compound; space group; functional; bulk modulus [GPa]
Cu2NiTeO6; Ibca, No. 73; r²SCAN+U+rVV10; 172
CsGd2CuTe4; C2/m; r²SCAN; 28
Cd(NH2)I; Pmma, No. 51; r²SCAN+rVV10; 23
As2TeSe2; P21/c, No. 14; r²SCAN+rVV10; 21
LiC3H2N7·H2O; P-1, No. 2; r²SCAN+rVV10; 33
LiAg5Au4; P-1, No. 2; r²SCAN; 109
MnPdGe; P-62m, No. 189; r²SCAN; 120
epsilon-Co3N; -; r²SCAN; 203
Cs2TlYBr6; Fm-3m; r²SCAN+rVV10; 19
Al2CO; R-3m; r²SCAN; 204
SrAl2Sb2O7; R32; r²SCAN; 65
SrCu3Sn4O12; Im-3, No. 204; r²SCAN+U; 199
Co3(AsO4)2·8H2O; C2/m, No. 12; r²SCAN+U+rVV10; 50
Zn2ScSbO6; R3; r²SCAN; 189
ErHf2Sn; Cmcm, No. 63; r²SCAN; 91
Fe3Pt4Al; Pmmm, No. 47; r²SCAN; 211